Simulation summary

Crystal, Case, Method, Remark, Result
bare AlN(10-10) surface, "N atom (in C8H24N4Ta; bonded to 2 C and Ta, and to Al of the surface; one of 2 alike) of reacted Ta(NMe2)5 (split into C8H24N4Ta (on Al and N) and C2H6N (on Al)), θ = 0.59 nm⁻²", r2SCAN+rVV10, other products may be lower, smallest bonded N–C distance 1.48 Å; maximum N–C bond length 1.49 Å; bond length d(N-Ta) 2.26 Å; N–Al(surf) bond length 2.00 Å; z coordinate relative to the highest non-hydrogen atom of the slab without adsorbate 1.9 Å
"Si0.5Ge0.5(100)-(2×1), with one H on each dimer atom", "N atom (in C6H18N3Sn; bonded to 2 C and Sn; one of 3 alike) of the adsorbed product of the step Si-H* + Sn(NMe2)4 → Si-Sn(NMe2)3* + HNMe2, coverage 0.82 per nm²", r2SCAN+rVV10, one random arrangement of the alloy; the product may have lower forms, smallest bonded N–C distance 1.44 Å; maximum N–C bond length 1.45 Å; bond length d(N-Sn) 2.05 Å; z coordinate relative to the highest non-hydrogen atom of the slab without adsorbate 3.0 Å
"bare NiSi(010), in the setting Pnma, whose b is the shortest axis", "N atom (bonded to 2 C and W, and to Si of the surface; one of 2 alike) of intact adsorbed W(NtBu)2(NMe2)2, coverage 0.44 per nm²", r2SCAN+rVV10, "the thin slab distorts; the surface is metastable, as it has a lower form; partly dissociated, with a bond stretched by over 18%", smallest bonded N–C distance 1.46 Å; maximum N–C bond length 1.48 Å; bond length d(N-W) 2.34 Å; N–Si(surf) bond length 1.82 Å; z coordinate relative to the highest non-hydrogen atom of the slab without adsorbate 1.9 Å
hydroxylated (-111) face of monoclinic-phase HfO2 bearing 2.3 terminal and 2.3 bridging OH groups per square nanometer, "N atom (in C4H12N2Zr; bonded to 2 C and Zr, and to Hf of the surface) of the adsorbed product of the step O-H* + O-Zr(NMe2)3* → (O)2Zr(NMe2)2* + HNMe2 (earlier: Zr(NMe2)4 binds at O-H and loses NMe2 as HNMe2), θ = 0.76 nm⁻²", r2SCAN+rVV10, the product may have lower forms, smallest bonded N–C distance 1.46 Å; maximum N–C bond length 1.47 Å; bond length d(N-Zr) 2.28 Å; N–Hf(surf) bond length 2.31 Å; z coordinate relative to the highest non-hydrogen atom of the slab without adsorbate 0.7 Å
clean W(110), "N atom (in C8H21N2Si; bonded to 2 C and Si, and to W of the surface) of reacted SiH2(NEt2)2 (split into C8H21N2Si (on W) and H (on W)), θ = 0.67 nm⁻²", r2SCAN+rVV10, other products may be lower, smallest bonded N–C distance 1.45 Å; maximum N–C bond length 1.49 Å; bond length d(N-Si) 1.85 Å; N–W(surf) bond length 2.21 Å; z coordinate relative to the highest non-hydrogen atom of the slab without adsorbate 2.3 Å